Calculated properties

| Compound | Space group | System | Functional | Remark | Result |
|---|---|---|---|---|---|
| LiLuF4 | No. 14 | - | r2SCAN meta-GGA | without LO-TO splitting | top optical phonon 578 cm-1 |
| V5SiC2 | No. 140 | - | r2SCAN meta-GGA | - | volume 10.6 Å³/atom |
| ScSe | No. 194 | - | r2SCAN meta-GGA | - | energy of formation -1.83 eV/atom |
| Cs2CdSn | Cmcm | (100) surface | r2SCAN+rVV10 | - | surface energy 0.24 J/m2 |